Within r2SCAN, PrSmPt (space group Pnma, #62) is found to have a formation energy of -0.92 eV per atom.